Computed values

Crystal	Symmetry	System	Functional	Result
V6Zn2CSe	P4/mmm	-	MACE-MPA-0 (machine-learned potential)	lowest optical phonon frequency at Γ (imaginary shown as negative) -185.4 1/cm
CoCu	P-6m2	(10-10) in-plane biaxial strain of -1.6%	CHGNet 0.3.0 (machine-learned potential)	average volume per atom 11.2 Å³ per atom